Calculated properties

## SrZnO (Pbcm)
r2SCAN results
heat of formation: -1.9 eV atom⁻¹

## hexagonal BiIrO3 (P6322)
r2SCAN+rVV10 results
heat of formation: -0.9 eV atom⁻¹

## MnFeAl (I4mm)
r2SCAN results
heat of formation: -0.1 eV atom⁻¹

## tetragonal AgPtSe2 (I41/amd)
r2SCAN+rVV10 results
heat of formation: -0.2 eV atom⁻¹

## rhombohedral SrMgPF (R-3m)
r2SCAN results
heat of formation: -2.3 eV atom⁻¹

## W2GeSi3 (Pmma)
r2SCAN results
heat of formation: -0.2 eV atom⁻¹

## BiFeMoSbO7 (Cc)
r2SCAN+rVV10 results
heat of formation: -1.7 eV atom⁻¹

## monoclinic Au2Sc2SnS4 (Cm)
r2SCAN+rVV10 results
heat of formation: -1.3 eV atom⁻¹

## LiSr2FeN2 (P42/mmc)
r2SCAN results
heat of formation: -0.6 eV atom⁻¹

## rhombohedral Rb7InGe8Te12 (R3), no spin
r2SCAN+rVV10 results
heat of formation: -0.5 eV atom⁻¹

## hexagonal HfTiCr2Ge2 (P-62m)
r2SCAN results
heat of formation: -0.5 eV atom⁻¹

## monoclinic Cs2RbFe2GaO6 (P21)
r2SCAN results
heat of formation: -1.8 eV atom⁻¹